| compound | space group | system | theory | result |
|---|---|---|---|---|
| GeBi₂Sb₂S₇ | P3̄m1 | - | LDA | lowest optical-branch frequency at the BZ center (negative for an imaginary mode) 10.44 1/cm |
| GeSiO₄ | I4₁md | -3% biaxial strain in the (001) plane | PBEsol+D3(BJ) | total energy per atom referenced to zero strain 25.49 meV per atom; average in-plane stress (σxx + σyy)/2 (tensile > 0) -16.28 GPa |
| C₂H₇N₃O₂ | P1̄ | -1.2% biaxial strain in the (010) plane | r2SCAN+D3(BJ) | electron effective mass m* 3.23 m_0 |
| 1T-silicon ditelluride | - | +2.4% uniaxial strain along [1-100], other dimensions held | r2SCAN+D4 | DOS within ~0.2 eV of EF 0.417 states/eV per atom; mean magnitude of the group velocity on the Fermi surface 4.666 10⁵ m/s; total energy per atom referenced to zero strain 4.120 meV per atom; longitudinal stress in uniaxial tension (+) or compression (−) 1.968 GPa |
| SnIr₇ | Fm3̄m | - | GFN1-xTB (tight binding) | lowest optical-branch frequency at the BZ center (negative for an imaginary mode) 83.79 1/cm |
| SrP₆ | Fddd | at 1 GPa | SOGGA | mean atomic volume 18.8 Å^3/atom |
| CrFeNi6 | P4/mmm | - | MEAM (force field) | polycrystalline shear modulus in the Voigt-Reuss-Hill approximation 79.82 GPa; modulus of elasticity (Hill average) 209.4 GPa; elastic stiffness c11 254.6 GPa; elastic stiffness c12 148.5 GPa; elastic stiffness c13 153.4 GPa; elastic stiffness c33 245.8 GPa |
| Co5Ni2 | C2/m | - | EAM (force field) | polycrystalline shear modulus in the Voigt-Reuss-Hill approximation 67.86 GPa; modulus of elasticity (Hill average) 180.6 GPa; Voigt-Reuss-Hill Poisson ratio ν_VRH 0.331; longitudinal acoustic velocity (polycrystalline average) 5.517 km s⁻¹; transverse elastic wave velocity in the polycrystal 2.774 km s⁻¹; Debye temperature from elastic wave velocities 415.4 K |